With PBEsol, we obtain for the (01-12) surface of Zr5CN4 [R-3m] a work function φ of 3.14 eV.

With r2SCAN, we obtain for Pr2ZrS5 [Pnma] (elements: metals) a formation energy of the most stable exchange antisite pair of 1.62 eV.

With r2SCAN, we obtain for SrAl2Te2S2 [R-3m] a V/N of 30.5 Å3/atom.

Calculations on Rb2SnTe3 [P-1] with r²SCAN+rVV10 yield a V/N of 42.5 Å3/atom.

Calculations on Ba2GdO3I [P4/nmm] with r²SCAN+rVV10 yield a crystal density of 6.25 g/cm^3, a signed distance to the hull of all other phases (positive above) of 27 meV atom⁻¹ and an E_coh of 5.73 eV per atom.

With HSE06, we obtain for Na2Ba3Sr3Ca2B6N12 [R-3m] an enthalpy of formation of -1.05 eV per atom.

With the study of doping limits (r²SCAN, against HSE06's band edges), we obtain for BaSrSmAgO5 [Pmc21] a p-type dopability limit above the valence band edge of 0.96 eV, an n-type Fermi-level pinning position below the conduction band edge of 1.14 eV and a minimum of the electron and hole doping limits of 0.96 eV.

With r2SCAN, we obtain for Be2GeSiN4 [Pc] a crystal density of 4.12 g/cm^3, a signed distance to the hull of all other phases (positive above) of 3 meV atom⁻¹ and an E_coh of 5.47 eV per atom.

Calculations on Co2NiSi [Cmcm] with r2SCAN yield a net magnetic moment μ of 0.00 μ_B/atom.

With optB86b-vdW, we obtain for the (0001) face of TaMoTe2S2 [R-3m] a specific surface energy of 0.22 J m-2.

Calculations on the (100) surface of CoAsP [P21/c] (no spin) with r2SCAN yield a work function φ of 5.13 eV.

With r2SCAN, we obtain for RbInO2 [R-3m] a G-modulus of 51 GPa and a Young's modulus of elasticity of 131 GPa.

With r2SCAN, we obtain for the (010) surface of HfCu6Zn2Al2Si2 [Immm] (remark: on the HfZn2Si2 side of (010), N next to Hf, H to Hf and Zn) a r2SCAN NH3* dissociation barrier of 1.08 eV and a transition-state (TS) energy for NH3 splitting at the r2SCAN level of -0.22 eV.

With r2SCAN, we obtain for Hf4GaC2 [Cmcm] an enthalpy of formation of -0.83 eV per atom.

Calculations on Ba7CuFe8As16O44 [Pm] with r²SCAN+U yield a Young's modulus of elasticity of 83 GPa.

With HSE06+D3, we obtain for GeSi9 [R3m] a calculated minimum vertical gap between the valence and conduction bands of 2.18 eV, a calculated electronic band gap E_g with SOC included of 0.99 eV, a crystal density of 2.73 g/cm^3 and a signed distance to the hull of all other phases (positive above) of 6 meV atom⁻¹.

Calculations on the (001) face of CuAgAl [P4/nmm] with r2SCAN yield a specific surface energy of 1.21 J m-2.

Calculations on WB2O6 [Pmn2_1] with r2SCAN yield a V/N of 12.2 Å3/atom.

Calculations on Sr2Pb2Ti3O10 [Imm2] with r2SCAN yield a crystal density of 6.67 g/cm^3 and an E_coh of 5.94 eV per atom.

With r2SCAN, we obtain for KTlZnB2O5 [P-1] an enthalpy of formation of -2.08 eV per atom.

Calculations on interstitial hydrogen (H_i) in ZnWN2 [P6_3/mmc] with the study of a defect (r²SCAN, against HSE06's band edges) yield a defect formation energy E_f (E_F at midgap, most favorable chemical potentials) of 2.79 eV.

With HSE06, we obtain for KLaS2 [R-3m] a calculated minimum vertical gap between the valence and conduction bands of 3.79 eV.

With the study of a defect (r²SCAN, against HSE06's band edges, with one trapped carrier's self-interaction removed), we obtain for beryllium at the aluminum position (BeAl) in NaAgAl2O4 [Pc] a formation energy of the dopant with the Fermi level at midgap of 1.50 eV.

With HSE06, we obtain for Na6Mg2Al2HfSnO12 [C2] a calculated band-gap energy of 5.43 eV.

With r²SCAN+rVV10, we obtain for ReSb5O12(SO4)4 [P1] a V/N of 12.1 Å3/atom.

With r2SCAN, we obtain for Sc5Ni2Sb [I4/mcm] an enthalpy of formation of -0.57 eV per atom.

Calculations on NaAcTe2 [R-3m] with r²SCAN+rVV10 yield a net magnetic moment μ of 0.00 μ_B/atom.

With r²SCAN+D4, we obtain for LiB24N24 [P-31m] a crystal density of 2.34 g/cm^3 and a signed distance to the hull of all other phases (positive above) of 30 meV atom⁻¹.

Calculations on ordered Sn0.1Si0.9 [P2_1] with r²SCAN+rVV10 yield a G-modulus of 61 GPa and a Young's modulus of elasticity of 150 GPa.

With r2SCAN, we obtain for the (137) surface of MgCdAs4 [F222] (remark: may be polar) a specific surface energy of 0.60 J m-2.

Calculations on Mg11Ni24SnO36 [Cmmm] with r²SCAN+U yield an enthalpy of formation of -1.76 eV per atom.

Calculations on SrIrIn2 [Cmcm] with rev-vdW-DF2 yield a V/N of 24.0 Å3/atom.